Calculated properties

strontium calcium chromium antimonide Sr₈Ca₁₅CrSb₁₆ in Cm; HSEsol; theoretical density 3.92 g/cm³; decomposition energy ΔE_d (compound minus competing phases) 33 meV atom⁻¹